First-principles data

crystal	system	method	remark	principal ¹⁷⁷Hf hyperfine value (smallest in size) [MHz]	principal ¹⁷⁷Hf hyperfine value (middle in size) [MHz]	principal ¹⁷⁷Hf hyperfine value (largest in size) [MHz]
baddeleyite-type HfO2	tungsten replacing hafnium neighboring lanthanum replacing hafnium (W_Hf–La_Hf), charge -2, spin 3/2, about C1 symmetry, nucleus: Hf with 7 O at 2.04 to 2.23 Å, 3.35 Å from the atom with the most spin	HSE	hardly checked against measurements for such a metal; the isotropic part lacks core polarization	4.43	4.76	4.87